Simulation summary

Within DFT (PBEsol), the (100) facet of intermetallic Pd<sub>5</sub>Au [No. 12] (9.0 Å film) is found to have a density of states within about 0.2 eV of the Fermi level of 1.870 states/eV per atom.

Within r2SCAN meta-GGA, a S atom occupying a P lattice site (S<sub>P</sub>) (site 1 of 3) in Al<sub>2</sub>B<sub>6</sub>N<sub>5</sub>P<sub>3</sub> [No. 156] (8.33% S) is found to have a lattice constant a of 2.949 Å, a lattice constant c of 19.73 Å, a mean distance from the doped site to its 4 nearest neighbours of 1.932 Å and a change in volume per atom of -0.223 %.

intermetallic Fe<sub>5</sub>Pt<sub>2</sub>Pd<sub>2</sub>Ni [No. 99] was studied in r2SCAN meta-GGA, where its bulk modulus equals 194 GPa.

Within vdW-DF2, the (001) surface of Cu3ZnAl2 [Imma] (18.8 Å film) (remark: doubtful) is found to have a work function of 4.84 eV.

Within evGW@r2SCAN, KCa<sub>2</sub>BiO<sub>5</sub> (potassium calcium bismuth oxide) [No. 71] is found to have a computed band gap of 4.04 eV.

Within HSE12, the (0001) surface of Au6GeBi2 [P-3m1] (12.3 Å film) is found to have a computed band gap of 0.00 eV.

Within r2SCAN meta-GGA, IrIn<sub>6</sub>Se<sub>2</sub>S [No. 1] is found to have a density of states within about 0.4 eV of the Fermi level of 0.216 states/eV per atom.

Within N12, In<sub>3</sub>Se (indium selenide) [No. 166] is found to have a computed band gap of 0.00 eV.

intermetallic MoAl [No. 129] was studied in HISS, where its computed band gap equals 0.00 eV.

Within PET-OMAD-S (machine-learned potential), the (11-20) facet of Si<sub>4</sub>C [No. 166] (3.5 Å film) is found to have a surface energy of 0.88 J/m2.

Within HSE06 hybrid DFT, intermetallic Ir<sub>4</sub>Al<sub>3</sub>Sn<sub>3</sub> [No. 10] is found to have a computed band gap of 0.00 eV.

Mg substituting for In in Hf3Ti2In3 [P63/mcm] (16.7% Mg) was studied in rVV10, where its density of states within about 0.4 eV of the Fermi level equals 1.207 states/eV per atom.